- amorphous SiO2 with a surface OH concentration of 4.1 × 10¹⁴ cm⁻², etch step (*O)2SiF2 + CH3F(g) → (*O)SiF3 + *OCH3 (CH3F breaking the Si-O back bond; once the site has reacted with 1 HF), site: Si, initial bonds: F 1.57 Å, F 1.58 Å, O 1.60 Å, O 1.61 Å, bond broken: 1.61 Å, cell area: 1.45 nm²: HSE06-D3(BJ)//r2SCAN+rVV10 (remark: r2SCAN+rVV10 missed its lab check on barriers; one patch of a glass that a learned potential made; one site of one small amorphous model; the surface is metastable, as it has a lower form) E(TS) − E(adsorbed reactants) 2.56 eV, transition state energy E_TS referenced to the free reactants 2.20 eV, reverse barrier height 2.60 eV, effective barrier (largest energy rise from an earlier to a later state along the pathway) 2.56 eV
- 2×1-reconstructed Si(100) with each dimer atom terminated by one H, reaction Si-H* + MoO2Cl2 → Si-Cl* + MoHO2Cl (ligand's swap with surface hydrogen), surface cell area 1.18 nm²: HSE06-D3(BJ)//r2SCAN+rVV10 (remark: not checked against measurements) surface reaction barrier from the adsorbed reactant, E_act 0.95 eV, relative energy of the transition state (zero = separated reactants) 0.31 eV, E_b,rev referenced to the adsorbed products 0.56 eV, E_a,overall incl. desorption (largest energy increase from any state to a later one) 1.05 eV
- H-covered Ge(111), reaction SnH4(g) + H* → SnH3* + H2(g) (exchange with a surface group; the two bonds swap partners) at a surface Ge atom, 1.25 nm² cell: rev-vdW-DF2//r2SCAN+rVV10 (remark: not checked against measurements) surface reaction barrier from the adsorbed reactant, E_act 1.37 eV, relative energy of the transition state (zero = separated reactants) 1.22 eV, E_a,overall incl. desorption (largest energy increase from any state to a later one) 1.37 eV
- H-covered (000-1) surface of GaN, reaction GaH(g) + H* → GaH2* (insertion in a surface bond) at a surface N atom, θ_H = 0.75 ML, cell area 1.05 nm²: r2SCAN+rVV10 (remark: not checked against measurements) surface reaction barrier from the adsorbed reactant, E_act 1.25 eV, relative energy of the transition state (zero = separated reactants) -0.34 eV, activation energy of the reverse reaction 1.45 eV
- non-crystalline Si3N4 with 4.3 surface NH2 and 4.3 surface NH per square nanometer, reaction N-H* + SiH2(NEt2)2 → N-SiH(NEt2)2* + H2 (SiH2(NEt2)2 = bis(diethylamino)silane), 2.33 nm² surface unit cell: ωB97M-V//r2SCAN+rVV10 (remark: r2SCAN+rVV10 missed its lab check on barriers; its edge-sharing tetrahedra may be unusually reactive; one patch of a glass that a learned potential made; the slab has a lower form) E_TS − E_IS, with the adsorbed state as initial state (IS) 1.65 eV, ΔE_TS (vs. separated reactants) 0.64 eV
- amorphous HfO2 with 6.7×10¹⁴ OH/cm², reaction C3H7O* + H* → iPrOH at a full inhibitor layer of isopropanol (bound by iPrOH + OH* → C3H7O* + H2O; 5.0 per nm²), 1.19 nm² surface unit cell: r2SCAN+rVV10 (remark: this method missed its lab check on layers' densities and losses; one patch of a glass that a learned potential made) E_a 0.54 eV, reaction energy ΔE, products in the adsorbed state 0.16 eV, reaction energy after desorption of the gaseous product 1.19 eV, energy of desorption of the volatile product 1.03 eV